First-principles data

In, (101̄1)-cut slab, ca. 12 Å thick, outermost indium exchanged for antimony
functional: PW91
E_vac − EF: 4.46 eV

Mo3TlTe3 (P63/m), (0001) surface, 4.6 Å film
functional: DFT-PBE
remark: doubtful
E_vac − EF: 4.42 eV

ZrTe₂ (P3̄m1, No. 164), two-dimensional crystal, 1-layer
functional: WC
E_vac − EF: 4.92 eV

PtIn2 (Fm-3m), (111) surface, 14.9 Å film
functional: DFT-PBE
E_vac − EF: 4.08 eV